We ran OFR2 on a gold dopant on a cobalt site (Au_Co) (site 1 of 2) in RuCo₂CuAl₄ (#123) (1 in 8) and found that its average DOS within approximately ±0.4 eV of the Fermi level is 0.360 states/eV per atom.